First-principles data

At the r2SCAN+rVV10 level, Cs2AgI3 (space group Pnma) shows a density of 4.60 g/cc, a formation energy ΔE_cp relative to the most competing phases of -2 meV per atom and a cohesive energy E_c of 2.79 eV/atom.
According to r²SCAN, NiPt5GaAl (space group P4/mmm) has a density of 16.47 g/cc, a formation energy ΔE_cp relative to the most competing phases of 11 meV per atom, a cohesive energy E_c of 5.53 eV/atom and a total density of states (TDOS) at E_F of 0.50 per eV per atom.